Computed values

a parallel bilayer of boron phosphide on WS2 midway between AbA Bc and AbA Ca stacking (sites lettered from the bottom, anions in capitals, strained to a common lattice) was studied in RPA@PBEsol on r2SCAN+rVV10 geometries (remark: not checked against measurements; sensitive to the layer spacing, which this method didn't relax), where its energy relative to AbA Bc stacking equals 22.67 meV per unit cell.
the fragmentation of gaseous Si(NCO)4 into Si(NCO)3 and NCO⁻ upon electron capture was studied in r2SCAN-D4//ωB97X-D3(BJ) (remark: not checked against measurements), where its thermochemical threshold energy at 0 K equals 1.72 eV.
an isolated pair of neutral Sr and Ag atoms (lowest electronic state found, relative to the separate atoms) was studied in scalar-relativistic MP2 (remark: not checked against measurements), where its interaction energy (1.6 Å apart) equals 15.52 eV, its interaction energy (1.8 Å apart) equals 6.653 eV, its interaction energy (2 Å apart) equals 2.563 eV, its interaction energy (2.2 Å apart) equals 0.526 eV, its interaction energy (2.4 Å apart) equals -0.526 eV and its interaction energy (2.6 Å apart) equals -1.034 eV.
polar o-ZrO2 with 6.25% of the cations replaced by Gd and 1.56% of the O sites left vacant as compensation ((001) epitaxial film, biaxial strain of +3%, alloy modelled by one Zr30Gd2O63 SQS, spatially uniform switching where the spacer layers turn polar and the polar layers turn into spacers) was studied in r2SCAN+rVV10, where its mean travel of the anions relative to the cations equals 0.444 Å and its effective charge of an anion over its travel equals -1.85 e.
Within r2SCAN+rVV10, the etch step SF4(g) → F (on 1 Mg) + SF3 (on 2 Mg and 1 O) (SF4 breaking its S-F bond) on bare MgO(100) (1.41 nm² cell) (remark: the saddle covers only a later part of the step; so low a frequency is only rough) is found to have a lower bound on the transition state's imaginary frequency of 131 cm-1.
Within ωB97M-V/C-PCM//B3LYP-D4, the attack of H3PO4(aq) that breaks the Si–N bond of SiF3-NHSiH3 (a cluster representing silicon nitride) (with 3 extra explicit water molecules and 1 M etchant, via an associative route other than the lowest route identified) (remark: this method missed its lab check; rough, as a constrained structure stands in for a saddle; ωB97M-V's Si-N barriers are far below those from measured etch rates) is found to have a Gibbs energy barrier at 25 °C (largest rise from the reactants or any minimum reached first) of 43.5 kJ/mol.
Within RPBE//r2SCAN+rVV10, the etch step *AgF + *F → AgF2(g) (the Ag is an adatom, and takes F from the terrace) on Ag(111) with 3.5×10¹⁴ cm⁻² F adsorbed on the terrace (cell area 1.15 nm²) (remark: not checked against measurements; a lower path may exist; the open-shell product is less sure) is found to have an overall barrier (largest rise from any state to a later one, desorption included) of 2.24 eV.
Within harmonic transition-state theory on optB88-vdW//rev-vdW-DF2, the reaction Ti(NH3)F4* → Ti(NH2)F4* + H* on N/Ti-terminated TiN(100) (remark: the same calculation in rev-vdW-DF2 missed its lab check on barriers) is found to have a log10 of the forward rate constant in s⁻¹ (200 °C) of -2.8, a log10 of the forward rate constant in s⁻¹ (300 °C) of -0.3, a log10 of the forward rate constant in s⁻¹ (400 °C) of 1.5 and a log10 of the backward rate constant in s⁻¹ (300 °C, per site at unit coverages) of 2.9.